{"compound": "RbBaVF₆", "space_group": "P3m1, no. 156", "method": "r2SCAN+U", "electron density-of-states effective mass [m_0]": 18, "effective DOS Nc (T = 300 K) [cm⁻³]": 1.9e+21, "energy of the next same-spin conduction band above the lowest conduction band [eV]": 2.16, "energy distance to the bottom of the conduction band of opposite spin [eV]": 1.18, "hole eff. mass [m_0]": 21, "effective hole mass for density of states calculations [m_0]": 16}
{"compound": "C₂₀H₂₈Cd₃N₂O₂₀", "space_group": "P1̄, no. 2", "method": "r2SCAN+rVV10", "electron density-of-states effective mass [m_0]": 5.8, "effective DOS Nc (T = 300 K) [cm⁻³]": 3.5e+20, "energy offset of the second conduction band from the first [eV]": 0.05, "hole eff. mass [m_0]": 8.9, "effective hole mass for density of states calculations [m_0]": 8.3, "effective density of states at the valence band edge at room temperature [cm⁻³]": 6e+20}